Simulation summary

Task: estimate the LDA result for MoTiS3Se (P3m1) ((0001) in-plane biaxial strain of +1.5%).
Answer: calculated band gap 0.00 eV